Calculated properties

According to r2SCAN, Ca$_3$Zn$_9$In$_2$ (space group Immm, #71) has a real part of the dielectric constant at a wavelength of 633 nm of -15 and an imaginary dielectric function ε$_2$(633 nm) of 23.

According to r2SCAN, La$_4$Mg$_3$Al (space group R$\bar{3}$m, #166) has a real part of the dielectric constant at a wavelength of 633 nm of -5.1 and an imaginary dielectric function ε$_2$(633 nm) of 22.